rev-vdW-DF2 gives the reaction (Cp)* → cyclo[CCHCHCHCH]* + H* on Ru(10-11) (remark: not checked against measurements) a reaction energy relative to isolated adsorbed species, without coadsorbate interactions of 0.01 eV.
rev-vdW-DF2 predicts that dissociation of adsorbed SiHOC(CH$_{3}$)(CHC(CH$_{3}$)(O)) into acac* and SiH* on Mo(111) (acac: acetylacetonate) (remark: not checked against measurements) has a reaction energy relative to isolated adsorbed species, without coadsorbate interactions of -0.53 eV.
r2SCAN+rVV10 gives the reaction MoOCl4 → MoOCl4* (with its Mo=O added across a bond of the surface's Si, which opens) on amorphous SiO2 with 4.1 Si-CH3 per nm² (1.45 nm² cell) (remark: not checked against measurements; may include the release of crowding strain; one patch of a glass that a learned potential made; the slab may have a lower form) a reaction energy with the products still adsorbed, referenced to the separated reactants of 0.18 eV.
optB88-vdW//rev-vdW-DF2 gives *CHCHCHCCHCO + *O → *CCHCHCCHCO + *OH on Ir(111) (remark: not checked against measurements) a reaction energy relative to isolated adsorbed species, without coadsorbate interactions of 0.30 eV.